Computed values

At the DFT (PBEsol) level, trigonal Nb2C [No. 164] (-1% biaxial strain parallel to (11-20)) shows a theoretical bandgap energy of 0.00 eV. Experimentally, unstrained NbC0.5 (alloy, orthorhombic) has a band gap of 0 eV (a metal, no gap).

At the BEEF-vdW level, trigonal Sr3Mg2Cu2As4 [No. 164] shows a theoretical bandgap energy of 0.36 eV.